Simulation summary

| formula | symmetry | case | theory | electron affinity [eV] |
|---|---|---|---|---|
| tetragonal Sr2HfZrO6 | I4/m | (100) surface, film thickness 5.8 Å | GGA-PBE | 1.69 |
| InAlSe2 | - | ultrathin sheet | PBEsol+D3(BJ) | 3.75 |
| 1T-HfS2 | P-3m1 | sheet, 2 layers | HSE06@PBE | 4.81 |
| AlN | - | film, in (10-10) orientation,, ~14 Å thick, outermost Al replaced by In | PBE0@PBE | 3.51 |